{"formula": "monoclinic CaN7", "sg": "C2/m", "xc": "r²SCAN", "formation enthalpy [eV per atom]": -0.18}
{"formula": "orthorhombic calcium silicon nitride", "sg": "Pbca", "xc": "derived from HSE06, and from the study of self-trapping (r2SCAN+rVV10, with the carrier's self-interaction removed), with any spin-orbit correction", "calculated band gap (including any spin-orbit correction) minus the self-trapped hole level depth [eV]": 4.13}
{"formula": "hexagonal Ta6HfCu3O19", "sg": "P6_3/m", "xc": "r²SCAN", "formation enthalpy [eV per atom]": -2.70}
{"formula": "cubic W3Ti", "sg": "Fm-3m", "xc": "r²SCAN", "mass density [g/cm³]": 15.77, "energy relative to competing phases [meV/atom]": 35, "cohesive energy E_c [eV per atom]": 7.19, "density of states at the Fermi energy [per eV per atom]": 0.78}
{"formula": "MgZn2O3", "sg": "P31m", "xc": "HSE", "net spin moment [μB per atom]": 0.00}
{"formula": "Cu2AlSi2As3Se2", "sg": "Imm2", "case": "interstitial H", "xc": "the study of a defect (r2SCAN, against HSE06's band edges)", "E_f(defect) at E_F = (E_V + E_C)/2 for the most favorable chemical potentials [eV]": 1.14}
{"formula": "Rb2Mg2W3O12", "sg": "P213", "xc": "r²SCAN", "electron self-trapping energy [eV]": 1.14, "electron polaron level below the CBM [eV]": 2.71, "small electron polaron binding energy on a metal or metalloid site [eV]": 1.14}
{"formula": "monoclinic pentavanadium octasulfide", "sg": "C2/m", "xc": "GGA-PBEsol", "remark": "the magnetic order is undecided", "net spin moment [μB per atom]": 0.00}
{"formula": "cubic Pt3Ta", "sg": "Pm-3m", "xc": "GGA-PBEsol", "formation enthalpy [eV per atom]": -0.56}
{"formula": "triclinic Ti8Ge16O47Se", "sg": "P1", "xc": "HSE", "mass density [g/cm³]": 4.21}
{"formula": "cubic SnIn26MoP26", "sg": "F-43m", "xc": "r2SCAN+rVV10", "largest site-resolved magnetic moment [μ_B]": 1.77, "μ_0M_s [T]": 0.00, "magnetic energy difference ΔE = E_other − E_FM (lowest-energy other order) [meV per magnetic atom]": -6}
{"formula": "hexagonal BeB12H12", "sg": "P6_2", "xc": "r²SCAN", "net spin moment [μB per atom]": 0.00}
{"formula": "tetragonal Pd5GeTe2", "sg": "I4/mmm", "xc": "r²SCAN", "average volume per atom [A^3/atom]": 19.0}
{"formula": "rhombohedral Zr2AsTe2", "sg": "R-3m", "xc": "r²SCAN", "net spin moment [μB per atom]": 0.00}
{"formula": "tetragonal CuZrP2", "sg": "P4/nmm", "case": "He(i) center", "xc": "r²SCAN", "Δμ_tot of the cell upon incorporation of a single He atom [μ_B]": 0.00}
{"formula": "cubic Be3Ni9Si4", "sg": "Pm-3m", "xc": "r²SCAN", "density of states at the Fermi energy [per eV per atom]": 0.472}